DFT results

* 4H-SiC, P dopant on a C site (P(C)), 4H structure, k site of the C sublattice, defect charge +1, 1e20 defects per cm³, phonon-carrier scattering excluded, isotropic average: r²SCAN + T-matrix and Boltzmann transport (remark: this method missed its lab check on dopants that give free carriers; the defect's scattering is probably a little low) κph at 300 K for a 20 nm phonon-boundary scattering length 26.7 W/(m·K), κph at 300 K for a 100 nm phonon-boundary scattering length 62.8 W/(m·K), κph at 300 K for a 1000 nm phonon-boundary scattering length 139 W/(m·K)